Simulation summary

According to r2SCAN-L, InGaAl4N3P3 (space group No. 8) (uniaxial [100] strain of +3%, laterally clamped) has a theoretical minimum direct energy gap of 0.416 eV. According to B3LYP, MgIn$_{2}$SiO$_{6}$ (space group R3, #146) has a theoretical minimum direct energy gap of 4.399 eV. According to DD-r2SCANH, Ba2CuO2F (space group R-3m) has a theoretical minimum direct energy gap of 5.015 eV. At the DFT-HSE06 level, LiZn$_{2}$AlSe$_{4}$ (space group I$\bar{4}$2m, #121) shows a theoretical minimum direct energy gap of 3.052 eV. At the DFT-HSE06 level, IrSb3 (space group Im-3) (-2.4% biaxial strain in the (111) plane, other dimensions held) shows a theoretical minimum direct energy gap of 0.886 eV. At the rSCAN level, RbAu$_{3}$Si (space group R3m, #160) (+0.5% equibiaxial strain in (11$\bar{2}$0)) shows a theoretical minimum direct energy gap of 0.296 eV. At the mBJ level, ZnGa$_{2}$SnN$_{4}$ (space group I$\bar{4}$, #82) shows a theoretical minimum direct energy gap of 1.795 eV. According to GW (G0W0 from r2SCAN), Ga$_{2}$AlP$_{2}$N (space group I$\bar{4}$m2, #119) has a theoretical minimum direct energy gap of 1.668 eV. According to DFT-HSE06, CaAl2Si2-type BaMg$_{2}$As$_{2}$ has a theoretical minimum direct energy gap of 2.176 eV. According to DFT-r2SCAN, ordered Sr$_{0.5}$Ca$_{0.5}$S (space group P4/mmm, #123) (+1.5% equibiaxial strain in (001)) has a theoretical minimum direct energy gap of 2.872 eV. According to DFT-HSE06, B$_{5}$NAs$_{4}$ (space group Imm2, #44) has a theoretical minimum direct energy gap of 1.250 eV and a hole effective mass (harmonic mean over directions) of 0.242 m_e. At the DFT-r2SCAN level, Li$_{3}$N (space group Pm$\bar{3}$m, #221) (uniaxial [001] strain of +1.5%) shows a theoretical minimum direct energy gap of 1.986 eV.